First-principles data

PBE0 gives Cu2HgSnTe4 in I-42m (+3% biaxial strain in the (100) plane, other dimensions held) (remark: doubtful: the run may have ended in a false, metastable or unconverged electronic or spin state) a calculated minimum direct band gap of 0.201 eV.